Calculated properties

rhombohedral Sc2InAlN4 in R3m by PW91 (remark: doubtful: it includes the strain energy of another functional's geometry) -> formation energy -1.34 eV atom⁻¹
tetragonal SrCaW2O8 in I-4 by PET-OMAD-S (machine-learned potential) -> compression modulus 75 GPa